DFT results

Cd1 H6 Na1 Sc1 (P-6) | r2SCAN+SOC | electron effective mass 0.53 m_e
Cd1 Pb1 Se4 Sn2 (Pmmm) | AM05 (remark: without LO-TO splitting) | highest zone-center phonon 144 cm-1
C2 Nb2 Ti1 (R-3m) | vdW-DF-cx | calculated band gap 0.00 eV
Zn4SSe3 (Cm) | PBEsol (remark: without LO-TO splitting) | highest zone-center phonon 294 cm-1